First-principles data

| Formula | Space group | System | Functional | Remark | Result |
|---|---|---|---|---|---|
| Nb6O | C2/m | neutral O vacancy (V_O), cell size N_atoms = 28 | HSEsol | - | average DOS within approximately ±0.4 eV of the Fermi level 0.697 states/eV per atom |
| Fe3MnB4 | Pmm2 | substitutional Ru on the Fe site (Ru_Fe) (site 3 of 3), 1 out of 12 | HSE06 | - | average DOS within approximately ±0.4 eV of the Fermi level 0.236 states/eV per atom; spin polarization near the Fermi level -28.31 %; total magnetic moment per cell 36.08 μB; max. atomic spin moment m_s 2.932 μB |
| Rh3Nb13 | Amm2 | - | TM | - | average DOS within approximately ±0.4 eV of the Fermi level 0.849 states/eV per atom |
| AlSc2Y | P4/mmm | - | OFR2 | - | average DOS within approximately ±0.4 eV of the Fermi level 1.242 states/eV per atom |
| Pd2Ge3 | Pnma | - | HISS | - | average DOS within approximately ±0.4 eV of the Fermi level 0.167 states/eV per atom |
| Ga2Ta3N | P4132 | substitutional P on the N site (P_N), x_P = 25% | r2SCAN | doubtful: the average over energy may be far from the value at the Fermi level itself, and can even change the other way | average DOS within approximately ±0.4 eV of the Fermi level 0.395 states/eV per atom |
| WZrN | P4/nmm | - | PBEsol | - | average DOS within approximately ±0.4 eV of the Fermi level 0.855 states/eV per atom |
| NiMg | P63/mmc | - | r2SCAN | - | average DOS within approximately ±0.4 eV of the Fermi level 0.729 states/eV per atom |
| AuLa4Br5 | C2/m | substitutional I on the Br site (I_Br) (site 2 of 3), 1 out of 15 | PBEsol | doubtful: it relaxed to a cell whose proportions differ from the given one's by over 8% | average DOS within approximately ±0.4 eV of the Fermi level 0.635 states/eV per atom |
| Rh3ScB4 | P63/m | substitutional Mg on the Sc site (Mg_Sc), 1 out of 4 | PBEsol | - | average DOS within approximately ±0.4 eV of the Fermi level 0.218 states/eV per atom |
| Ba2Ag4Sn3Bi | P-4m2 | neutral Ag-on-Sn antisite (5-fold site), 30-atom cell | HSE06 | - | average DOS within approximately ±0.4 eV of the Fermi level 0.376 states/eV per atom |
| IrBaO3 | C2/c | substitutional K on the Ba site (K_Ba) (10-fold site), 1 out of 6 | HSE06 | - | average DOS within approximately ±0.4 eV of the Fermi level 0.421 states/eV per atom |
| Mo2AsP | P-6m2 | - | v2-sregTM | - | average DOS within approximately ±0.4 eV of the Fermi level 0.445 states/eV per atom |
| W3NbSe4Te4 | P3m1 | - | HSE06 | doubtful | average DOS within approximately ±0.4 eV of the Fermi level 0.201 states/eV per atom |
| InAg2Se2S | Cc | substitutional Ga on the In site (Ga_In), 1 out of 6 | HISS | - | average DOS within approximately ±0.4 eV of the Fermi level 0.447 states/eV per atom |
| In5MnCa | P4/mmm | - | PBEsol | - | average DOS within approximately ±0.4 eV of the Fermi level 0.525 states/eV per atom; max. atomic spin moment m_s 3.150 μB |
| TiHfN2 | I41/amd | neutral Ti vacancy (V_Ti), cell size N_atoms = 32 | revTPSS | - | average DOS within approximately ±0.4 eV of the Fermi level 0.349 states/eV per atom |
| HfYGe | P4/nmm | neutral Hf vacancy (V_Hf), cell size N_atoms = 24 | HSE12s | - | average DOS within approximately ±0.4 eV of the Fermi level 0.646 states/eV per atom |
| Pt2MgSrSi2 | P-3m1 | - | HSE06 | - | average DOS within approximately ±0.4 eV of the Fermi level 0.304 states/eV per atom |
| HfSb | P213 | - | LDA | - | average DOS within approximately ±0.4 eV of the Fermi level 0.395 states/eV per atom |
| Si3CGe2 | Cm | neutral C vacancy (V_C), cell size N_atoms = 36 | HSE06 | - | average DOS within approximately ±0.4 eV of the Fermi level 0.108 states/eV per atom |
| Fe2ScCP | Cmcm | substitutional Ti on the Sc site (Ti_Sc), 1 out of 6 | HISS | - | average DOS within approximately ±0.4 eV of the Fermi level 0.270 states/eV per atom |
| Sc2NbPt9 | P4/mmm | Lu substituting for Sc, 1 in 4 | HSE06 | - | average DOS within approximately ±0.4 eV of the Fermi level 0.295 states/eV per atom |
| Al3MoTi4 | Cm | neutral Mo antisite on the Al site (Mo_Al) (next to 4 Al, 2 Mo and 6 Ti), cell size N_atoms = 32 | vdW-DF2 | - | average DOS within approximately ±0.4 eV of the Fermi level 0.907 states/eV per atom |